First-principles data

Compound & Symmetry & Functional & Formation energy from the elements [eV atom⁻¹] \\
\hline
C2Ge3Si4Zr & #44 & r2SCAN & 0.08 \\
Li2Zn intermetallic & #63 & PBEsol & -0.12 \\
AlP3SiSr & #4 & r2SCAN & -0.73 \\
Cs3FO4S & #215 & vdW-DF2 & -2.23 \\